Calculated properties

We ran DFT-r2SCAN on tetragonal Lu2MoO5 (P4/m, #83) and found that its cell volume per atom is 12.6 A^3/atom.
We ran DFT-r2SCAN on cubic AuLa12Ni6 (Im-3, #204) and found that its cell volume per atom is 27.1 A^3/atom.
We ran DFT-r2SCAN on hexagonal IrO6Rb2Th (P63mc, #186) and found that its cell volume per atom is 17.4 A^3/atom.
When triclinic MoNi2O5 (P-1, #2) is calculated with r2SCAN+U, the cell volume per atom is 10.5 A^3/atom.
We ran DFT-r2SCAN on PtAl4Ge5 (P-1) and found that its cell volume per atom is 20.4 A^3/atom.
We ran DFT-HSE06 on keutschite (AgAsCu2S4) and found that its cell volume per atom is 19.8 A^3/atom.
When trigonal O6Rh2SnZn (P-3m1, #164) is calculated with r2SCAN+rVV10, the cell volume per atom is 11.2 A^3/atom.
When Ba2NiRuTe6 (P21/m) is calculated with DFT-r2SCAN, the cell volume per atom is 30.5 A^3/atom.
We ran DFT-r2SCAN on tetragonal Au2MnSn3 (P-4m2, #115) and found that its cell volume per atom is 23.3 A^3/atom.
When orthorhombic CuSiV (Pnma, #62) is calculated with DFT-r2SCAN, the cell volume per atom is 13.0 A^3/atom.
When monoclinic BiGaS5Ti (P21/m, #11) is calculated with r2SCAN+rVV10, the cell volume per atom is 22.2 A^3/atom.
When monoclinic Ge2W3 (C2/m, #12) is calculated with DFT-r2SCAN, the cell volume per atom is 18.9 A^3/atom.
We ran r2SCAN+rVV10 on monoclinic PtSb4Zr2 (P21/m, #11) and found that its cell volume per atom is 22.7 A^3/atom.
We ran r2SCAN+U on monoclinic O6Ti2V (Cc, #9) and found that its cell volume per atom is 10.3 A^3/atom.
We ran DFT-r2SCAN on monoclinic MgMoO (Cm, #8) (no spin) and found that its cell volume per atom is 11.6 A^3/atom.
When orthorhombic InMo3N5 (Pmm2, #25) is calculated with DFT-r2SCAN, the cell volume per atom is 11.4 A^3/atom.
We ran DFT-r2SCAN on SrIn2ZrN4 (P3121) and found that its cell volume per atom is 16.5 A^3/atom.
When FeCo2Al3 (P4/mmm) is calculated with DFT-r2SCAN, the cell volume per atom is 11.8 A^3/atom.
When monoclinic IrO5V2 (Pm, #6) is calculated with r2SCAN+U, the cell volume per atom is 10.4 A^3/atom.
When MgMnAl2O6 (R-3) is calculated with DFT-r2SCAN, the cell volume per atom is 9.0 A^3/atom.
We ran DFT-r2SCAN on hexagonal Al5Mn6Pd7 (P-62m, #189) and found that its cell volume per atom is 14.9 A^3/atom.
We ran DFT-r2SCAN on rhombohedral AgAlO6Ti2 (R-3, #148) and found that its cell volume per atom is 11.0 A^3/atom.
When Ti4CO2 (R3m) is calculated with r2SCAN+rVV10, the cell volume per atom is 11.0 A^3/atom.
We ran r2SCAN+rVV10 on Ca2PbSnTeSe3 (Pmmm) and found that its cell volume per atom is 28.5 A^3/atom.
We ran r2SCAN+rVV10 on YBiIrO5 (P-1) and found that its cell volume per atom is 13.0 A^3/atom.
When monoclinic Mo2Se5Sn (P21/m, #11) is calculated with r2SCAN+rVV10, the cell volume per atom is 24.5 A^3/atom.
When Ag2ZnSnS3 (Pm) is calculated with r2SCAN+rVV10, the cell volume per atom is 20.4 A^3/atom.
We ran DFT-r2SCAN on InGaO2 (P21/m) and found that its cell volume per atom is 13.9 A^3/atom.
When monoclinic C3Nb3Y (C2/m, #12) is calculated with DFT-r2SCAN, the cell volume per atom is 14.0 A^3/atom.
We ran DFT-r2SCAN on Sr2Y2Se5 (C2/m) and found that its cell volume per atom is 30.6 A^3/atom.
When monoclinic Ca4Si2Sr (C2/c, #15) is calculated with DFT-r2SCAN, the cell volume per atom is 32.4 A^3/atom.
We ran DFT-r2SCAN on orthorhombic Ge9Ta (Cmcm, #63) and found that its cell volume per atom is 21.7 A^3/atom.